Task: estimate the DFT (PBE) result for spinel MgRh2O4 [Fd-3m] (remark: doubtful: it includes the strain energy of another functional's geometry).
Answer: ΔHf -1.20 eV/atom

Task: estimate the r2SCAN meta-GGA result for Ca₂TiRuO₆ [I4/m, No. 87].
Answer: ΔHf -2.73 eV/atom

Task: estimate the DFT (PBE) result for TiNbMo₄ [P2/m, No. 10].
Answer: ΔHf -0.10 eV/atom

Q: What does DFT (PBEsol) give for Ni8Ge3Si5 [Pm]?
A: The ΔHf is -0.50 eV/atom.

Q: What does rev-vdW-DF2 give for Mo4Se3Te5 [Pm]?
A: The ΔHf is -0.40 eV/atom.

Q: What does LAK give for rock-salt GeC [Fm-3m] (remark: doubtful: it includes the strain energy of another functional's geometry)?
A: The ΔHf is 1.39 eV/atom.

Task: estimate the MACE-MPA-0 (machine-learned potential) result for Ag₂PbGeO₄ [Ama2, No. 40].
Answer: ΔHf -1.05 eV/atom

Task: estimate the revPBE result for Mg₃PdCu₈ [P4̄m2, No. 115] (remark: doubtful: it includes the strain energy of another functional's geometry).
Answer: ΔHf -0.14 eV/atom